Computed values

Task: estimate the r2SCAN+rVV10 result for the reaction C6H9* + H2O → hexyne + OH* at a full inhibitor layer of 3-hexyne (bound by hexyne → C6H9* + ½ H2; 2.7 per nm²) on bare Cu(111) (1.48 nm² cell).
Answer: H-C distance at the transition state (a bond that the reaction forms) 1.45 Å, O-H distance at the transition state (a bond that the reaction breaks) 1.18 Å, C-Cu distance at the transition state (a bond that the reaction breaks, shortest of 7) 2.03 Å, C-Cu distance at the transition state (a bond that the reaction breaks, longest of 7) 2.68 Å, lower bound on the transition state's imaginary frequency 1241 cm-1 and zero-point correction to the transition-state energy (relative to the separated reactants) -0.04 eV

Task: estimate the r2SCAN+rVV10 result for the reaction C5H14NSi* + H2O → SiMe3(NMe2) + OH* at a full inhibitor layer of (dimethylamino)trimethylsilane (bound by SiMe3(NMe2) → SiC5H14N* + ½ H2; 2.0 per nm²) on clean Mo(110) surface (1.54 nm² cell).
Answer: H-C distance at the transition state (a bond that the reaction forms) 1.45 Å, O-H distance at the transition state (a bond that the reaction breaks) 1.18 Å, C-Mo distance at the transition state (a bond that the reaction breaks, shorter of two) 2.44 Å, C-Mo distance at the transition state (a bond that the reaction breaks, longer of two) 3.78 Å, N-Mo distance at the transition state (a bond that the reaction breaks) 2.46 Å and lower bound on the transition state's imaginary frequency 1109 cm-1